Computed values

A recoiling O atom in InGaZnO4 (layered, Ga/Zn-ordered structure, axes b < a < c, bonded to 1 Ga and 3 In, 182-atom cell at 0 K, kicked along [-0.05 1 0.05], 39° from pointing at a bonded neighbour, on a line that passes 0.5 Å from the O atom 3.3 Å ahead) was studied in r2SCAN molecular dynamics (remark: not checked against measurements; may depend on the k-points and the cell's size), where its energy stored in the relaxed damage (after a recoil of 15.7 eV) equals 6.08 eV and its energy stored in the relaxed damage (after a recoil of 17.2 eV) equals 6.08 eV. A struck Al lattice atom in AlAs [F-43m, #216] (primary knock-on atom with 4 bonds to As, initial velocity along [-1 1 0.2], 43° from head-on with a bonded neighbor, aimed 0.6 Å wide of the Al atom 4.0 Å ahead, 144-atom system at 0 K) was studied in r2SCAN molecular dynamics (remark: not checked against measurements), where its energy stored in the relaxed damage (after a recoil of 10.9 eV) equals 5.43 eV and its energy stored in the relaxed damage (after a recoil of 11.9 eV) equals 5.43 eV. A struck Se lattice atom in WSe2 (2H stacking, PKA with 3 bonded W, 150-atom cell, 0 K, lattice from r2SCAN+rVV10, launched along [0.7 0.3 -1 0.48] (31° from a bonded neighbour), path 0.9 Å from the Se atom 4.6 Å in front, one trajectory with 67.5 eV recoil energy) was studied in RPBE on r2SCAN geometries (remark: not checked against measurements), where its energy stored in the relaxed damage equals 6.66 eV. Within HSE06 on r2SCAN geometries, a struck Sb lattice atom in Sb2Te3 (tetradymite-type (R-3m), 6-fold Te coordination of the PKA, 140 atoms, 0 K, r2SCAN+rVV10 lattice constants, PKA launched ~3° from the bond vector to one neighbour, 3° from the nearest PKA→neighbour bond vector, polar angle 54° from c, passing 0.1 Å from the Te atom 3.0 Å along its path, one run with E_PKA = 14.3 eV) (remark: not checked against measurements) is found to have an energy stored in the relaxed damage of 2.78 eV.